Simulation summary

* wurtzite ZnO with Na on 16.7% of the cation sites and In on 16.7% of the cation sites, stress-free, one quasi-random Zn32Na8In8O48 cell: hybrid DFT (HSE06) (remark: the same calculation in r2SCAN+rVV10 missed its lab check) ordinary component of the high-frequency dielectric tensor, E ⊥ c 3.68, high-frequency dielectric constant parallel to the c axis 3.73
* Br/Si(100)-(2×1) with Br-Si-Si-Br dimers, etch step (*Si)2(*SiBr)SiBr + H2O(g) + H2O(g) → (*Si)2(*SiBr)Si(OH) + HBr(g) + H2O(g) (H2O replacing Br, with a second H2O as the proton's relay), 1.18 nm² cell: rev-vdW-DF2//r2SCAN+rVV10 (remark: not checked against measurements) E$_{coads}$ (both molecules before reaction, negative when bound) -0.57 eV, E(separated products) − E(separated reactants) 0.18 eV, reaction energy from separated reactants to adsorbed products -0.57 eV, energy to remove the two co-adsorbed product molecules to the gas phase 0.75 eV
* amorphous ternary oxide containing indium and gallium in a mole ratio of 3 to 1, Ga atom (bonded to 6 O; 2.41 Å from the defect) at two interstitial H from a split H2 (charge 0; as one H on metal and a hydroxyl; the metals nearest to either H are In at 1.9 Å, In at 2.4 Å, Ga at 2.4 Å, In at 2.5 Å and In at 2.9 Å): HSE06 on r2SCAN geometries (remark: such values missed their lab check; a learned potential made the glass; the sign means little, as η is near 1) NQCC C_Q for Ga-71 12.6 MHz
* amorphous ternary oxide containing gallium and zinc in a mole ratio of 5 to 1, O atom (bonded to 3 Ga; 3.66 Å from the defect) at an O vacancy (charge +2; the missing O was bonded to 3 Ga; nearest metals Ga at 2.2 Å, Ga at 2.3 Å, Ga at 2.4 Å, Ga at 2.9 Å and Ga at 3.3 Å): DFT (r2SCAN) (remark: such values missed their lab check; a learned potential made the glass) ¹⁷O C_Q 6.00 MHz, electric-field-gradient (EFG) asymmetry η 0.20
* CaMgSi$_2$O$_6$ (amorphous), reaction Ca-O + NH3 → Ca-NH2 + H-O of one molecule with one Ca-O bond, at one 2.31 Å bond picked for a low transition state and for a low product, with the attacked Ca bonded to 6 O, and the leaving O to 1 Si and 2 Ca at angles of 108° and 132° to the bond: PBE0-D3(BJ) on r2SCAN+rVV10 geometries (remark: a learned potential made the glass) calculated E$_g$(Γ) before the molecule arrives 6.39 eV, calculated zone-center band gap of the supercell with the intact molecule next to the reaction site 6.43 eV
* In_Hf near the a-HfO$_2$/a-InGaZn$_4$O$_7$ interface, 6.0 Å into the amorphous HfO2 from interface 2, at a site bonded to 6 O: hybrid DFT (HSE06) (remark: one site in one model) integrated spin density in charge state +1 0.00 μ_B, distance from the In atom to its nearest bonded neighbor, O, in the +1 charge state 2.015 Å, IAO-based partial atomic charge on In at total charge +1 1.16 e
* polar orthorhombic Hf$_{0.5}$Zr$_{0.5}$O$_2$(111) thin film (space group Pca2_1) with platinum (111) top and bottom electrodes shorted together, 6 cation planes thick, ordered alloy, fcc Pt strained to fit the film, abrupt single-domain model, polarization counted from cubic fluorite, with 1/2 O added and 1/2 H added for each outermost cation at its top interface, polarized toward the top interface, at the interface that the polarization points toward: r2SCAN+rVV10 (remark: not checked against measurements; an electrode reconstructed; the film reconstructed here) distance between the film's outermost cation plane and the first electrode plane 3.32 Å, first-layer buckling of the electrode 0.29 Å, area-normalized Bader charge of the adjacent half-electrode 0.50 e/nm², mean QTAIM charge of the outermost H atoms in the film 0.59 e, mean QTAIM charge of the outermost O atoms in the film -1.25 e, Δz$_{max}$ of the film's H beyond its outermost cations 1.65 Å
* BCl3 adsorbed on hydroxylated monoclinic ZrO2(-111), with 2.3 terminal OH, 2.3 bridging OH and 2.3 H2O per nm², coverage 0.75 per nm², intact: r2SCAN+rVV10 (remark: not checked against measurements; a bond of the surface opens) E$_{slab}$+ads − E$_{slab}$ − E$_{ads}$,free -2.16 eV
* Ir(111) (clean surface), O atom (bonded to H and Si, and to Ir of the surface) of intact adsorbed SiMe3(OH), coverage 0.98 per nm²: r2SCAN+rVV10 O–H bond length 0.97 Å, O–Si bond length 1.71 Å, length of the O-Ir bond to the substrate 2.21 Å, height above the topmost non-hydrogen atom of the adsorbate-free surface 2.3 Å
* a single Ga adatom on bare MgO(100): r2SCAN+rVV10 (remark: this method missed its lab check on metal adatoms) adatom adsorption energy E$_{ads}$ (gas-phase atom as zero, negative if bound) -1.063 eV
* GaSb, Ta$_\text{Ga}$ center, neutral, 2 unpaired electrons, 1e20 defects/cm³: r2SCAN + T-matrix and Boltzmann transport (remark: this method missed its lab check; leaves out scattering by the defect's spin or reorientation) LTC at 300 K with the defect modelled solely by its mass difference ΔM 21.8 W/(m K), κ$_{lat}$ at 300 K with the defect modeled as a pure force-constant perturbation 22.8 W/(m K)
* Si–N bond-breaking reaction of Si(OH)$_2$F-NHSiH$_3$ (a cluster representing silicon nitride) with F⁻ and NH$_4$⁺ in water, 3 further explicit waters, etchant at 1 mol/L, its parts already together, associative path: LC-ωPBE-D3(BJ)/SMD//B3LYP-D4 (remark: this method missed its lab check; ωB97M-V's Si-N barriers are far below those from measured etch rates) effective activation Gibbs energy at 25 °C (maximum rise above the lowest preceding minimum, reactants included) 29.2 kJ mol⁻¹, common logarithm of the transition-state theory (TST) rate per bond per second with 1 molar pre-associated etchant at 25 °C 7.7
* amorphous ternary oxide containing indium and zinc in a mole ratio of 2 to 1, O atom (bonded to 2 In and 2 Zn at 1.95 to 2.15 Å), defect-free, quenched sample 7: HSE06 on r2SCAN geometries (remark: such values missed their lab check; a learned potential made the glass) ¹⁷O C_Q 1.87 MHz
* polar orthorhombic HfO$_2$ [No. 29], O$_\text{i}$–O$_\text{i}$ complex, charge 0, at a 3-fold site of O, C1 symmetry, local vibrational mode: the 2nd highest of 2, mainly a stretch of O-O: DFT (r2SCAN) mode kinetic energy fraction on O at 1.46 Å from the defect's O 0.55, fraction of the mode's kinetic energy on the other of the two defect O atoms 0.42
* theta-Al2O3 [C2/m], N on O's site next to interstitial H, charge -1, spin 1/2, on the O site with 3 Al at a mean 1.83 Å, about Cs symmetry, nucleus: N with 1 H at 1.09 Å and 3 Al at 1.80 to 1.91 Å, part of the defect, 1.09 Å from the atom with the most spin: r2SCAN on HSE06 geometries (remark: this charge is never the stable one; in a test radical the isotropic part was over 25% off the all-electron value) ¹⁴N isotropic hyperfine coupling constant 52.8 MHz, ¹⁴N anisotropic hyperfine constant b (A∥ = a + 2b) 6.43 MHz
* neodymium-doped HfO$_2$ in the polar Pca2_1 phase, Nd on 6.25% of cation sites with compensating V_O on 1.56% of O sites, (001) film at -2% biaxial strain, one quasi-random Hf30Nd2O63 cell, uniform polarization reversal with oxygen crossing the cation planes, through Pbcm: DFT (r2SCAN) (remark: the same calculation in r2SCAN+rVV10 missed its lab check; real films switch at far lower fields) intrinsic coercive field for forward switching, from the steepest slope of the energy path 19.3 MV/cm, backward intrinsic coercive field (maximum-slope estimate from the switching path) 18.4 MV/cm
* inward migration of atomic hydrogen at the (10$\bar{1}$0) surface of ruthenium, the most weakly bound atom of an adsorbed layer of 14.4 H atoms/nm² (10 per cell), with the others left on the surface, from its most stable site on the surface to that up to 2.15 Å deep: BEEF-vdW on rescaled rev-vdW-DF2 geometries (remark: not checked against measurements; the saddle leads to a state with another adatom moved) overall classical barrier height (ZPE excluded) 1.10 eV
* bare (110) face of Mo, one impact of a neutral 50 eV Ar atom, incident along the normal, aimed at a point 0.1 Å from the highest Mo atom, on a line that passes 0.10 Å from Mo at the top and 1.47 Å from Mo 2.1 Å below the top, slab at 0 K, at the moment of the greatest force on the projectile: RPBE on r2SCAN geometries (remark: not checked against measurements; one trajectory, not a mean) relative potential energy (reference: substrate at rest, projectile far from the surface) 36.74 eV
* α-cristobalite SiO2(101) with 4.9 single silanols per nm², band of the bend of OH bonded to Si (mixed with the Si-O stretch of OH bonded to Si; motion of the slab's own bonds; the higher in wavenumber of 2 such; one mode per cell) at the reacting site before the step O-MoCl4* + H2O → O-MoCl3(OH)* + HCl (earlier: MoCl5 binds at O-H and loses Cl as HCl), 1.6 nm² cell: DFT (PBEsol) (remark: such values missed their lab check in r2SCAN+rVV10) harmonic wavenumber 983 1/cm
* bare anatase-phase TiO$_2$ (101) substrate, C atom (bonded to O and Mo; one of 6 alike) of intact adsorbed Mo(CO)6, coverage 0.86 per nm²: PBEsol ΔSCF on r2SCAN+rVV10 geometries (remark: its lab check passed, but had no case like this) C 1s core-level binding energy (CLBE, from the surface's pre-adsorption vacuum level, aligned to one measured peak) 293.13 eV
* gaseous S(NEtMe)2, name: bis(ethylmethylamido)sulfur: G0W0@ωB97X-D3(BJ)//ωB97X-D3(BJ) ionization energy of occupied level 13, counted from the highest, degenerate levels grouped 15.3 eV, ionization energy of occupied level 14, counted from the highest, degenerate levels grouped 15.8 eV, ionization energy of occupied level 15, counted from the highest, degenerate levels grouped 16.1 eV, ionization energy of occupied level 16, counted from the highest, degenerate levels grouped 16.5 eV, ionization energy of occupied level 17, counted from the highest, degenerate levels grouped 18.5 eV, ionization energy of occupied level 18, counted from the highest, degenerate levels grouped 19.9 eV
* Ti$_2$AlN [No. 194], Hf diffusion by exchange with a vacancy, on Al's site, paired with a vacancy of Al: PBEsol on r2SCAN geometries (remark: not checked against measurements) binding energy of the solute–vacancy pair (positive values mean binding) 0.02 eV
* gas-phase abstraction from the tin complex Sn(N(CH$_3$)$_2$)4 by OH, yielding Sn(CH$_3$NCH$_2$)(N(CH$_3$)$_2$)3 and H$_2$O: r2SCAN-D4//ωB97X-D3(BJ) reaction enthalpy ΔH$_r$ (298 K) -120.4 kJ mol⁻¹
* amorphous ternary oxide containing gallium and zinc in a mole ratio of 1 to 1, O atom (of those within 4 Å) whose 1s level changes most at an O vacancy (charge +2): LAK on r2SCAN geometries (remark: such values missed their lab check; a learned potential made the glass; most sites include a lasting rearrangement of the glass) mean magnitude of the ¹⁷O quadrupolar coupling constant C_Q over 36 sites 4.23 MHz, lowest absolute value of C_Q(¹⁷O) across 36 sites 1.11 MHz, ¹⁷O NMR quadrupolar coupling magnitude abs(C_Q), highest of 36 sites 6.29 MHz, SD (1σ) of abs(C_Q) for ¹⁷O over 36 sites 1.41 MHz, ¹⁷O C_Q magnitude (mean of the 12 sites with 2 Ga and 1 Zn neighbors) 5.20 MHz, ¹⁷O C_Q magnitude (mean of the 3 sites with 2 Ga and 2 Zn neighbors) 3.32 MHz